First-principles data

When Ag<sub>2</sub>CdGeTe<sub>4</sub> (space group I-42m, no. 121) (temperature: 300) is calculated with r2SCAN+rVV10 (remark: without scattering by electrons), the max. principal κ<sub>L</sub> (300 K, BTE, r2SCAN) is 0.88 W m⁻¹ K⁻¹, the isotropic average of the lattice thermal conductivity tensor at 300 K without isotopic disorder (phonon Boltzmann equation, r2SCAN meta-GGA) is 0.81 W m⁻¹ K⁻¹, the lattice thermal conductivity along the a axis at 300 K from the Boltzmann transport equation with r2SCAN is 0.88 W m⁻¹ K⁻¹, the lattice thermal conductivity along the b axis at 300 K (BTE, r2SCAN) is 0.88 W m⁻¹ K⁻¹ and the lattice contribution to the c-axis thermal conductivity at 300 K from Boltzmann transport theory at the r2SCAN level is 0.64 W m⁻¹ K⁻¹.
When MgBeSe<sub>2</sub> (magnesium beryllium selenide) (space group P-4m2, no. 115) (temperature: 300) is calculated with r2SCAN+rVV10, the max. principal κ<sub>L</sub> (300 K, BTE, r2SCAN) is 27.63 W m⁻¹ K⁻¹, the isotropic average of the lattice thermal conductivity tensor at 300 K without isotopic disorder (phonon Boltzmann equation, r2SCAN meta-GGA) is 27.82 W m⁻¹ K⁻¹, the Γ<sub>4ph</sub>/Γ<sub>total</sub> of heat-carrying phonons at 300 K (r2SCAN, BTE) is 8.0 %, the phonon mean-free-path at a normalised accumulated thermal conductivity of 0.5 at 300 K (Peierls–Boltzmann equation, r²SCAN) is 87.5 nm, the lattice thermal conductivity along the a axis at 300 K from the Boltzmann transport equation with r2SCAN is 27.63 W m⁻¹ K⁻¹ and the lattice thermal conductivity along the b axis at 300 K (BTE, r2SCAN) is 27.63 W m⁻¹ K⁻¹.
When MgSnN<sub>2</sub> (magnesium tin nitride) (space group R-3m, no. 166) is calculated with r2SCAN+rVV10, the max. principal κ<sub>L</sub> (300 K, BTE, r2SCAN) is 20.84 W m⁻¹ K⁻¹ and the isotope effect P = κ<sub>pure</sub>/κ<sub>nat</sub> − 1 on the lattice thermal conductivity at 300 K in vdW-corrected r2SCAN is 4.5 %.
We ran DFT-r2SCAN on La<sub>2</sub>MoO<sub>6</sub> (lanthanum molybdenum oxide) (space group I4<sub>1</sub>/acd, no. 142) and found that its max. principal κ<sub>L</sub> (300 K, BTE, r2SCAN) is 3.46 W m⁻¹ K⁻¹.
When KInSb<sub>3</sub>P (space group P2<sub>1</sub>/m, no. 11) is calculated with DFT-r2SCAN, the max. principal κ<sub>L</sub> (300 K, BTE, r2SCAN) is 4.30 W m⁻¹ K⁻¹.
We ran r2SCAN+rVV10 on Sn<sub>2</sub>GeTe<sub>3</sub> (space group Cmc2<sub>1</sub>, no. 36) (temperature: 300) and found that its max. principal κ<sub>L</sub> (300 K, BTE, r2SCAN) is 1.58 W m⁻¹ K⁻¹, its isotropic average of the lattice thermal conductivity tensor at 300 K without isotopic disorder (phonon Boltzmann equation, r2SCAN meta-GGA) is 1.09 W m⁻¹ K⁻¹, its Γ<sub>4ph</sub>/Γ<sub>total</sub> of heat-carrying phonons at 300 K (r2SCAN, BTE) is 16.4 %, its phonon mean-free-path at a normalised accumulated thermal conductivity of 0.5 at 300 K (Peierls–Boltzmann equation, r²SCAN) is 13.1 nm, its lattice thermal conductivity along the a axis at 300 K from the Boltzmann transport equation with r2SCAN is 1.58 W m⁻¹ K⁻¹ and its lattice thermal conductivity along the b axis at 300 K (BTE, r2SCAN) is 0.52 W m⁻¹ K⁻¹.
We ran r2SCAN+rVV10 on Ra<sub>2</sub>AuAs (radium gold arsenide) (space group Fm-3m, no. 225) (temperature: 300) and found that its max. principal κ<sub>L</sub> (300 K, BTE, r2SCAN) is 1.12 W m⁻¹ K⁻¹, its isotropic average of the lattice thermal conductivity tensor at 300 K without isotopic disorder (phonon Boltzmann equation, r2SCAN meta-GGA) is 1.12 W m⁻¹ K⁻¹, its Γ<sub>4ph</sub>/Γ<sub>total</sub> of heat-carrying phonons at 300 K (r2SCAN, BTE) is 22.4 %, its phonon mean-free-path at a normalised accumulated thermal conductivity of 0.5 at 300 K (Peierls–Boltzmann equation, r²SCAN) is 6.8 nm, its lattice thermal conductivity along the a axis at 300 K from the Boltzmann transport equation with r2SCAN is 1.12 W m⁻¹ K⁻¹ and its lattice thermal conductivity along the b axis at 300 K (BTE, r2SCAN) is 1.12 W m⁻¹ K⁻¹.
We ran r2SCAN+rVV10 on CdBe<sub>4</sub>Te<sub>5</sub> (cadmium beryllium telluride) (space group I-4m2, no. 119) (temperature: 300) and found that its max. principal κ<sub>L</sub> (300 K, BTE, r2SCAN) is 13.74 W m⁻¹ K⁻¹, its isotropic average of the lattice thermal conductivity tensor at 300 K without isotopic disorder (phonon Boltzmann equation, r2SCAN meta-GGA) is 11.95 W m⁻¹ K⁻¹, its Γ<sub>4ph</sub>/Γ<sub>total</sub> of heat-carrying phonons at 300 K (r2SCAN, BTE) is 10.9 %, its phonon mean-free-path at a normalised accumulated thermal conductivity of 0.5 at 300 K (Peierls–Boltzmann equation, r²SCAN) is 52.3 nm, its lattice thermal conductivity along the a axis at 300 K from the Boltzmann transport equation with r2SCAN is 13.74 W m⁻¹ K⁻¹ and its lattice thermal conductivity along the b axis at 300 K (BTE, r2SCAN) is 13.74 W m⁻¹ K⁻¹.
When BaSb2O6 (space group P-31m) (temperature: 300) is calculated with DFT-r2SCAN, the max. principal κ<sub>L</sub> (300 K, BTE, r2SCAN) is 10.60 W m⁻¹ K⁻¹, the isotropic average of the lattice thermal conductivity tensor at 300 K without isotopic disorder (phonon Boltzmann equation, r2SCAN meta-GGA) is 8.44 W m⁻¹ K⁻¹, the Γ<sub>4ph</sub>/Γ<sub>total</sub> of heat-carrying phonons at 300 K (r2SCAN, BTE) is 7.0 %, the phonon mean-free-path at a normalised accumulated thermal conductivity of 0.5 at 300 K (Peierls–Boltzmann equation, r²SCAN) is 25.3 nm, the lattice thermal conductivity along the a axis at 300 K from the Boltzmann transport equation with r2SCAN is 10.60 W m⁻¹ K⁻¹ and the lattice thermal conductivity along the b axis at 300 K (BTE, r2SCAN) is 10.60 W m⁻¹ K⁻¹.
We ran DFT-r2SCAN on half-Heusler TiNiSn (space group F-43m, no. 216) and found that its max. principal κ<sub>L</sub> (300 K, BTE, r2SCAN) is 17.69 W m⁻¹ K⁻¹, its isotropic average of the lattice thermal conductivity tensor at 300 K without isotopic disorder (phonon Boltzmann equation, r2SCAN meta-GGA) is 18.70 W m⁻¹ K⁻¹, its Γ<sub>4ph</sub>/Γ<sub>total</sub> of heat-carrying phonons at 300 K (r2SCAN, BTE) is 3.0 %, its phonon mean-free-path at a normalised accumulated thermal conductivity of 0.5 at 300 K (Peierls–Boltzmann equation, r²SCAN) is 103.0 nm, its lattice thermal conductivity along the a axis at 300 K from the Boltzmann transport equation with r2SCAN is 17.69 W m⁻¹ K⁻¹ and its lattice thermal conductivity along the b axis at 300 K (BTE, r2SCAN) is 17.69 W m⁻¹ K⁻¹. As measured, it has a thermal conductivity of 6.9 W/(m K) (half-Heusler, 298 K, cast, lattice part, electronic part subtracted by Wiedemann-Franz).
When ScSbO4 (space group Pnc2) is calculated with DFT-r2SCAN, the max. principal κ<sub>L</sub> (300 K, BTE, r2SCAN) is 19.70 W m⁻¹ K⁻¹ and the κ<sub>lat</sub>/α<sub>linear</sub> (r2SCAN, 300 K) is 4.35 MW/m.
When Rb<sub>2</sub>UWSb<sub>2</sub>O<sub>12</sub> (space group P2, no. 3) is calculated with DFT-r2SCAN, the max. principal κ<sub>L</sub> (300 K, BTE, r2SCAN) is 3.24 W m⁻¹ K⁻¹.